amorphous 1:4:1 indium-gallium-zinc oxide, O atom (neighbours Ga at 1.89 Å (which has 4 O), Ga at 1.93 Å (4 O), Ga at 1.95 Å (4 O); 2.32 Å from the defect) at an O vacancy with one H 2.5 Å away (charge +1; as H on metal; the missing O was bonded to 3 Ga; the metals nearest to the vacant site are Ga at 1.8 Å, Ga at 2.2 Å, Ga at 2.3 Å, Zn at 2.8 Å and Ga at 3.1 Å) by r2SCAN (remark: not checked against measurements; a learned potential made the glass; without the cell's charged background, about 0.2 eV higher per unit of positive charge; with the core hole its sign may differ) -> initial-state chemical shift of the O 1s binding energy from its mean in the defect-free film 0.73 eV, defect-induced initial-state shift in the O 1s binding energy of the same atom 0.91 eV
the reaction CH3CH2I* → C2H5* + I* on Rh(111) precovered with 5.0 I per nm², 1.01 nm² cell by harmonic transition-state theory on rev-vdW-DF2 (remark: this method missed its lab check on clean surfaces' barriers; any barrier to entering the layer is left out) -> log10 of the probability of reaction per impinging gas molecule at 300 °C, provided the layer does not block it -4.6